{"formula": "Co1 Si2", "sg": "Fm-3m, no. 225", "case": "fluorite structure, [100] tension at a constant hydrostatic pressure of 8 GPa, other stress components relaxed, stress and strain relative to the hydrostatic state", "xc": "DFT (r2SCAN)", "remark": "run without spin, though a magnetic state lies lower at the highest stress; past the first instability in r2SCAN", "volume strain ε_V in tension at ε = 30% [%]": 10.0, "volume strain ε_V in tension at ε = 32.5% [%]": 11.3, "volume strain ε_V in tension at ε = 35% [%]": 12.5, "volume strain ε_V in tension at ε = 37.5% [%]": 13.9, "volume strain ε_V in tension at ε = 40% [%]": 15.2, "volume strain ε_V in tension at ε = 42.5% [%]": 16.6}